Simulation summary

- a 5-atom Mg cluster on Al(111), lowest flat-lying form: r2SCAN+rVV10 shortest Mg-Mg distance within the cluster 3.03 Å, shortest distance to a surface Al atom 2.79 Å, net Hirshfeld spin moment on the cluster 0.0 μB, adhesion energy against the free cluster frozen in this shape (positive if bound) 6.45 eV
- titanium nitride (TiN) [Fm-3m, No. 225], decohesion at a (100) layer of interstitial boron atoms, 2.79 B/nm² (1 per 4 in-plane primitive cells), charge-neutral cell, cleaved between planes 2.12 Å apart, Ti and N in the outermost layer of both faces: r2SCAN+rVV10 on r2SCAN geometries (remark: not checked against measurements) change in the relaxed work of separation per B atom (its segregation energy from the crystal to the new surface, negative if it embrittles) -3.56 eV, relative change in the relaxed work of separation (from the pure crystal's) -44.5 %, relaxed work of separation (both faces together) 1.987 J/m²
- non-crystalline HfO2 carrying 6.7 OH per nm² of surface, N atom (bonded to H, and to O and 2 Hf of the surface) of intact adsorbed NH, θ = 0.84 nm⁻²: PBEsol ΔSCF on r2SCAN+rVV10 geometries (remark: its lab check passed, but had no case like this; one small patch, and a learned potential made the glass; a bond of the surface opens) core-level N 1s binding energy (from the vacuum level of the adsorbate-free surface, calibrated to one measured line) 403.49 eV
- (2×1)-reconstructed Si(100) surface with each dimer atom capped by a single H, band of the antisymmetric Mo-Cl stretch of Cl bonded to Mo (mixed with the motion of the slab's own bonds; 2 modes per cell) at the reacting site after the step Si-H* + MoOCl4 → Si-MoOCl3* + HCl, 1.2 nm² surface cell: r2SCAN+rVV10 (remark: the product may have lower forms; less sure, as it couples to atoms that were held) harmonic wavenumber of the band's lowest mode 360 cm-1, harmonic wavenumber of the band's highest mode 382 cm-1
- bare (0001)-oriented β-Si3N4 surface, band of the symmetric N-C stretch of CH3 bonded to N (mixed with the rock of CH3 bonded to N; Si-N stretch of N bonded to two C and Si; one mode per cell) at the reacting site after the step SiMe3(NMe2) → SiMe3* + NMe2*, 1.5 nm² surface cell: r2SCAN+rVV10 (remark: the product may have lower forms) mean length of the stretching bonds 1.453 Å, Cartesian force constant between the bond's two atoms (along the bond) 20.3 eV/Å², share of the named motion in the band 47 %
- gaseous n-C3F7OCH3, name: heptafluoropropyl methyl ether: G0W0@ωB97X-D3(BJ)//ωB97X-D3(BJ) binding energy of occupied level 7 (counted from the highest, with levels of like energy grouped) 16.5 eV, binding energy of occupied level 8 (counted from the highest, with levels of like energy grouped) 17.1 eV, binding energy of occupied level 9 (counted from the highest, with levels of like energy grouped) 17.1 eV, binding energy of occupied level 10 (counted from the highest, with levels of like energy grouped) 17.6 eV, binding energy of occupied level 11 (counted from the highest, with levels of like energy grouped) 19.6 eV
- gaseous V(NEtMe), name: (ethylmethylamido)vanadium: binary-encounter-Bethe (BEB) theory on G0W0 levels//ωB97X-D3(BJ) (remark: not checked against measurements) peak total electron-impact ionization cross section 17.3 Å², electron energy at the peak of the ionization cross section 70 eV
- Rh(PF3)(a) → Rh(a) + PF3(a) step on the Rh(111) slab with a pre-existing P adlayer of 6.0 atoms per nm², supercell area of 1.01 nm²: harmonic transition-state theory on optB88-vdW//rev-vdW-DF2 (remark: the same calculation in rev-vdW-DF2 missed its lab check on clean surfaces' barriers; the surface itself rearranges; the barrier may be too high, as the path starts above the reactants' lowest state) log10 of the backward rate constant in s⁻¹ (300 °C, per site at unit coverages) 4.8
- vitreous GeS2, one CO molecule, at the bottleneck of one simulation cell, centered 2.52 Å from the nearest atom of the unperturbed glass, shortest guest–host contact C···S 2.91 Å: transition-state theory on r2SCAN+rVV10 (remark: not checked against measurements; a learned potential made the glass; one of the path's saddles is unconfirmed, so the barrier may be too low; uncertain by an order of magnitude or more; a real film may be far more permeable) log10 of the permeability in mol/(m s Pa) (that cell's, dilute gas, 25 °C) -22.3, log10 of the permeability in mol/(m s Pa) (that cell's, dilute gas, 200 °C) -19.6, log10 of the permeability in mol/(m s Pa) (that cell's, dilute gas, 400 °C) -18.1
- gaseous WSF4, name: tetrafluorosulfidotungsten: G0W0@ωB97X-D3(BJ)//ωB97X-D3(BJ) (remark: not checked against measurements) binding energy of occupied level 1 (counted from the highest, with levels of like energy grouped) 11.8 eV, binding energy of occupied level 2 (counted from the highest, with levels of like energy grouped) 13.4 eV, binding energy of occupied level 3 (counted from the highest, with levels of like energy grouped) 14.7 eV, binding energy of occupied level 4 (counted from the highest, with levels of like energy grouped) 15.5 eV, binding energy of occupied level 5 (counted from the highest, with levels of like energy grouped) 15.9 eV, binding energy of occupied level 6 (counted from the highest, with levels of like energy grouped) 16.5 eV
- zinc-blende gallium arsenide [F-43m, No. 216], Pt(Ga) center, global-minimum configuration found for each charge state: DFT-HSE06 (remark: the spin is unsure) relaxation volume (charge +1, Fermi level at the valence band top) -0.9 Å³, relaxation volume (charge +1, Fermi level at the conduction band bottom) 17.8 Å³, slope of the formation energy with tensile biaxial strain in the (001) plane (charge +1, Fermi level at the valence band top, minimum over orientations) -57 meV/%, slope of the formation energy with tensile biaxial strain in the (001) plane (charge +1, Fermi level at the valence band top, maximum over orientations) 128 meV/%, slope of the formation energy with tensile strain under uniaxial stress along [110] (charge +1, Fermi level at the valence band top, minimum over orientations) -28 meV/%, slope of the formation energy with tensile strain under uniaxial stress along [110] (charge +1, Fermi level at the valence band top, maximum over orientations) 63 meV/%
- amorphous InGaZnO_x (In/Ga/Zn molar ratio 4/1/1), O atom (bonded to 3 In; to 4 In without the defect; 3.34 Å from the defect) at two interstitial H from a split H2 (charge 0; as one H on metal and a hydroxyl; the metals nearest to either H are In at 1.8 Å, In at 2.6 Å, In at 2.6 Å, In at 2.6 Å and In at 2.7 Å): HSE06 on r2SCAN geometries (remark: such values missed their lab check; a learned potential made the glass) quadrupole coupling C_Q of ¹⁷O 2.78 MHz